Computed values

## ordered Ge0.5Si2.5N4 in Pm, neutral Si self-interstitial, vs. pure elements, 28 atoms/cell
DFT-r2SCAN results
remark: doubtful: it includes the strain energy of another functional's geometry
E_f: 3.48 eV

## ordered Zn0.25Cd0.75Se in P-43m, neutral Se vacancy defect, vs. pure elements, 32 atoms/cell
PET-OMat-S (machine-learned potential) results
E_f: 2.51 eV

## wurtzite MgTe in P63mc, neutral Mg vacancy, 36-atom cell, Te-rich
DFT-PBE results
remark: doubtful
E_f: 2.21 eV

## YGaAl4N6 in Cm, neutral Ga-on-Al antisite (site 4 of 4), vs. pure elements, 36 atoms/cell
DFT-r2SCAN results
remark: doubtful: it includes the strain energy of another functional's geometry
E_f: 2.03 eV

## In3GaO6 in R3, neutral O vacancy (site 2 of 2), 40-atom cell, from the pure elements
DFT-r2SCAN results
remark: doubtful: it includes the strain energy of another functional's geometry
E_f: 4.57 eV

## MgZn2O3 in P3m1, neutral O vacancy (site 5 of 6), 36-atom cell, from the pure elements
DFT-PBEsol results
E_f: 4.85 eV

## LaPd2Sb2 in P4/nmm, neutral Sb vacancy (4-fold site), 30-atom cell, from the pure elements
PET-MAD-S 1.6 (machine-learned potential) results
E_f: 1.16 eV

## InAl2N3 in P3m1, neutral In vacancy defect (site 1 of 2), vs. pure elements, 36 atoms/cell
DFT-PBE results
remark: doubtful: it includes the strain energy of another functional's geometry
E_f: 4.83 eV

## Zn2SeS in P3m1, neutral S-on-Se antisite (site 1 of 2), 32-atom cell, from the pure elements
PET-OMat-S (machine-learned potential) results
E_f: -0.23 eV

## β-Li3PO4 in Pmn21, neutral P vacancy, 32-atom cell, from the pure elements
DFT (LDA) results
remark: doubtful: it includes the strain energy of another functional's geometry
E_f: 16.70 eV

## ZrGa3 in C2/m, neutral B at an interstitial site, zirconium-rich, 32 atoms/cell
DFT-PBE results
E_f: 2.18 eV

## Sr2CuO3 in Immm, neutral Sr self-interstitial, vs. pure elements, 30 atoms/cell
MACE-MPA-0 (machine-learned potential) results
E_f: 2.40 eV

## ThCr2Si2-type KNi2Se2 in I4/mmm, neutral K vacancy defect, vs. pure elements, 25 atoms/cell
PET-OMat-S (machine-learned potential) results
E_f: 1.33 eV

## ordered Ga0.5Al0.5Bi in P3m1, neutral Bi-on-Ga antisite, vs. pure elements, 36 atoms/cell
DFT-r2SCAN results
E_f: 1.14 eV

## RhPtCo3Al10 in Pm, neutral Pt-on-Co antisite (next to 8 Al, 1 Co and 1 Rh), vs. pure elements, 30 atoms/cell
DFT-r2SCAN results
remark: doubtful: it includes the strain energy of another functional's geometry
E_f: -0.92 eV

## NaH in I4/mmm, neutral Na vacancy, under +0.5% of biaxial strain in the (001) plane, 32-atom cell, H-rich
PET-OMat-S (machine-learned potential) results
E_f: 1.26 eV